DFT-HSE06 gives RuS2 in Pnnm a calculated electronic band gap of 1.74 eV. In experiments on RuS2 (pyrite, Pa-3), the band gap is 1.3 eV (indirect, approximate, optical absorption).
DFT-HSE06 predicts that monoclinic cobalt tin sulfide CoSnS in P21/c, #14 has a calculated electronic band gap of 0.41 eV.
DFT-HSE06 predicts that trigonal rubidium potassium uranium chloride RbKUCl6 in P-31c, #163 has a calculated electronic band gap of 3.33 eV.
DFT-HSE06 gives cubic NiPSe in P213, #198 a calculated electronic band gap of 0.00 eV.
DFT-r2SCAN gives hexagonal zirconium iron aluminum germanide Zr3FeAl3Ge2 in P-62m, #189 a calculated electronic band gap of 0.00 eV.
DFT-r2SCAN predicts that cubic scandium rhodium carbide ScRh3C in Pm-3m, #221 has a calculated electronic band gap of 0.00 eV.
DFT-HSE06 gives rhombohedral zinc indium sulfide Zn2In2S5 in R3m, #160 a calculated electronic band gap of 0.86 eV. Experiment gives it a band gap of 2.62 eV (IIIa, 300 K, direct, E perpendicular to c, reflection).
DFT-HSE06 predicts that orthorhombic strontium hafnium selenide Sr2HfSe4 in Pbam, #55 has a calculated electronic band gap of 1.82 eV.
DFT-HSE06 gives rhombohedral lanthanum magnesium cobalt oxide La2MgCoO6 in R-3, #148 a calculated electronic band gap of 2.85 eV.
DFT-HSE06 predicts that trigonal cesium rubidium sodium arsenide Cs3Rb2NaAs2 in P3m1, #156 has a calculated electronic band gap of 0.41 eV.
DFT-HSE06 predicts that monoclinic Gd2GeO5 in C2/c, #15 has a calculated electronic band gap of 5.68 eV.
r2SCAN+rVV10 predicts that hexagonal potassium sodium gold phosphide K3Na2AuP2 in P63/mmc, #194 has a calculated electronic band gap of 0.94 eV.
DFT-HSE06 gives rhombohedral titanium vanadium oxide TiVO3 in R3c, #161 a calculated electronic band gap of 1.25 eV.
r2SCAN+rVV10 gives monoclinic TbSb3S6 in P21/m, #11 (remark: 4f levels left out) a calculated electronic band gap of 1.06 eV.
DFT-HSE06 predicts that K2Tl2Te2Se in C2/m has a calculated electronic band gap of 0.00 eV.
DFT-HSE06 predicts that Na2CeCl5 in Cmcm has a calculated electronic band gap of 4.74 eV.